{"formula": "Ga2AlAg3S6", "sg": "P31c", "case": "uniaxially strained by +1.6% along [11-20]", "xc": "HSE", "theoretical smallest direct gap [eV]": 2.249}
{"formula": "Li2Ca5", "sg": "C2/c", "xc": "GGA-PBEsol", "energy of formation [eV/atom]": 0.04}
{"formula": "Ta4As5", "sg": "I4/m", "xc": "r²SCAN", "theoretical band gap [eV]": 0.00}
{"formula": "Ga2Mg5Sr", "sg": "Immm", "xc": "PET-OMAD-S (machine-learned potential)", "lowest optical phonon at the zone centre (negative if imaginary) [cm⁻¹]": 82.89}
{"formula": "AlGa2InAs4", "sg": "Pm", "case": "uniaxially strained by +1.5% along [100]", "xc": "PBE0@PBE", "theoretical band gap [eV]": 1.49}
{"formula": "C6N4", "sg": "P21/c", "xc": "rVV10", "theoretical band gap [eV]": 2.00}
{"formula": "CrLi3H6", "sg": "C2/m", "xc": "r²SCAN", "bulk modulus [GPa]": 41}
{"formula": "AuCuBa4As2", "sg": "P4/mmm", "xc": "GGA-PBEsol", "remark": "doubtful: the gap is so narrow that the bands may be inverted", "mean electron mass [m_e]": 0.11}